crystal  symmetry  system  measured  method  calculated band gap [eV]
BaSrCa4P2Bi2  P4mm  P4mm order with 0% unlike pairs  -  HSE  1.49
Y2Ni3TlGe4  P-4m2  -  -  HSE  0.00
PdAg2CuIn2  P3m1  -  -  GGA-PBEsol  0.00
AuAsS  Pca2_1  +1.5% biaxial strain parallel to (001)  -  MS-PBEl  0.65
In2Ga4AlSb7  R3m  -  -  HSE  0.48
TiRuAs  P-62m  using the TiFeAs cell parameters  -  HSE  0.00
Sn4Hg2S3Te3  Pm  at 1 GPa  -  HSE  0.83
Pb3Zn4Te7  Cm  -  -  GGA-PBEsol  0.66
gamma-PbGe4O9  -  uniaxially strained by +3.6% along [100]  -  HSE  5.25
AgGaS2  P3m1  uniaxially strained by +3% along [11-20]  unstrained AgGaS2 (chalcopyrite, I-42d): band gap = 2.75 eV  GW (G0W0@HSE06)  1.74
TaV2Cr4Mo  Pmmm  -  -  HSE  0.00
tetragonal scheelite BiVO4  I4_1/a  -0.8% biaxial strain parallel to (001)  -  HSE  3.40